Crystal & Space group & Case & Functional & Result & lab value \\
\hline
AgF2Li & I-42d, No. 122 & - & GW (G0W0 from PBE) & theoretical bandgap energy 3.80 eV & - \\
AsGa & - & (110) slab, 10.2 Å film & HSE06@PBE & E_vac − E_VBM 5.28 eV & ionisation energy 5.56 eV ((110) face) \\